Computed values

At the r2SCAN meta-GGA level, Hf5 In1 N4 in C2/m shows a density of states within about 0.4 eV of the Fermi level of 0.505 states/eV per atom.
At the r2SCAN meta-GGA level, substitutional In on the Mg site in Li1 Mg1 Pd1 Sn1 in F-43m (25% In) shows a density of states within about 0.4 eV of the Fermi level of 0.235 states/eV per atom.
According to HSE06 hybrid DFT, a neutral Cu-on-Al antisite in ZrCuAl in P-6m2 (36-atom cell) has a density of states within about 0.4 eV of the Fermi level of 0.500 states/eV per atom.
At the r2SCAN meta-GGA level, a neutral vacancy on the Ag sublattice (site 3 of 4) in Ag7 Au4 Sb1 in C2/m (36-atom cell) shows a density of states within about 0.4 eV of the Fermi level of 0.256 states/eV per atom.
According to r2SCAN meta-GGA, alpha-iron(II) molybdate has a density of states within about 0.4 eV of the Fermi level of 0.299 states/eV per atom, a spin polarisation near the Fermi level of -99.67 % and a largest spin moment on one atom of 3.652 μB.
At the HSE06 hybrid DFT level, a neutral He interstitial defect in Ba8 Bi5 Se1 in I-4 (28-atom cell) shows a density of states within about 0.4 eV of the Fermi level of 0.558 states/eV per atom.
At the r2SCAN-L level, In1 Mg1 Zr2 in I4/mmm shows a density of states within about 0.4 eV of the Fermi level of 0.897 states/eV per atom.
According to OFR2, Hf substituting for In (site 1 of 2) in InSb-IV in Cmcm (1 in 12) has a density of states within about 0.4 eV of the Fermi level of 0.367 states/eV per atom.